Calculated properties

formula, symmetry, theory, result
BeIrAcN, P4/nmm, DFT-r2SCAN, "ε″ (interband, 0.5 eV) 29; ε″ (interband, 0.75 eV) 17; ε″ (interband, 1 eV) 13; ε″ (interband, 1.25 eV) 13; ε″ (interband, 1.5 eV) 11; ε″ (interband, 2 eV) 9.6"
AlGaRuCo, F-43m, DFT-r2SCAN, "ε″ (interband, 0.5 eV) 35; ε″ (interband, 0.75 eV) 29; ε″ (interband, 1 eV) 18; ε″ (interband, 1.25 eV) 18; ε″ (interband, 1.5 eV) 17; ε″ (interband, 2 eV) 18"
Ag4Ca3Si4, Immm, DFT-r2SCAN, "ε″ (interband, 0.5 eV) 53; ε″ (interband, 0.75 eV) 27; ε″ (interband, 1 eV) 20; ε″ (interband, 1.25 eV) 14; ε″ (interband, 1.5 eV) 11; ε″ (interband, 2 eV) 8.9"
CuPtPdMg, Pmmm, DFT-r2SCAN, "ε″ (interband, 0.5 eV) 22; ε″ (interband, 0.75 eV) 17; ε″ (interband, 1 eV) 18; ε″ (interband, 1.25 eV) 18; ε″ (interband, 1.5 eV) 17; ε″ (interband, 2 eV) 21"
Au3Pd4Hf, P4/mmm, DFT-r2SCAN, "ε″ (interband, 3 eV) 12; ε″ (interband, 5 eV) 6.6"
Pt4In, I4/m, DFT-r2SCAN, "ε″ (interband, 3 eV) 11; ε″ (interband, 5 eV) 5.7"
Ga2Ni6Y3, Im-3m, DFT-r2SCAN, "ε″ (interband, 3 eV) 11; ε″ (interband, 5 eV) 6.9"
Hf3SiN, Cmcm, DFT-r2SCAN, "ε″ (interband, 0.5 eV) 49; ε″ (interband, 0.75 eV) 34; ε″ (interband, 1 eV) 30; ε″ (interband, 1.25 eV) 26; ε″ (interband, 1.5 eV) 22; ε″ (interband, 2 eV) 17"
Al3Ag4Mg, C2/m, DFT-r2SCAN, "ε″ (interband, 3 eV) 15; ε″ (interband, 5 eV) 2.3"
Zn3Sr2Si, Fmmm, DFT-r2SCAN, "ε″ (interband, 0.5 eV) 61; ε″ (interband, 0.75 eV) 50; ε″ (interband, 1 eV) 32; ε″ (interband, 1.25 eV) 28; ε″ (interband, 1.5 eV) 24; ε″ (interband, 2 eV) 10"
LaIrAuSn2, P4/nmm, DFT-r2SCAN, "ε″ (interband, 0.5 eV) 38; ε″ (interband, 0.75 eV) 33; ε″ (interband, 1 eV) 27; ε″ (interband, 1.25 eV) 26; ε″ (interband, 1.5 eV) 19; ε″ (interband, 2 eV) 13"
Sn4Au3PtSr2, P-4m2, DFT-r2SCAN, "ε″ (interband, 0.5 eV) 60; ε″ (interband, 0.75 eV) 35; ε″ (interband, 1 eV) 27; ε″ (interband, 1.25 eV) 22; ε″ (interband, 1.5 eV) 16; ε″ (interband, 2 eV) 15"
In4Rh5Sc, P4/mmm, DFT-r2SCAN, "ε″ (interband, 3 eV) 10; ε″ (interband, 5 eV) 13"
Ba6Ni25S27, Pm-3m, DFT-r2SCAN, "ε″ (interband, 0.5 eV) 53; ε″ (interband, 0.75 eV) 31; ε″ (interband, 1 eV) 19; ε″ (interband, 1.25 eV) 11; ε″ (interband, 1.5 eV) 9.8; ε″ (interband, 2 eV) 8.8"
SnIr2Mg, Fm-3m, DFT-r2SCAN, "ε″ (interband, 3 eV) 11; ε″ (interband, 5 eV) 6.2"
Al2GaZn, P4/mmm, DFT-r2SCAN, "ε″ (interband, 0.5 eV) 89; ε″ (interband, 0.75 eV) 47; ε″ (interband, 1 eV) 22; ε″ (interband, 1.25 eV) 23; ε″ (interband, 1.5 eV) 36; ε″ (interband, 2 eV) 35"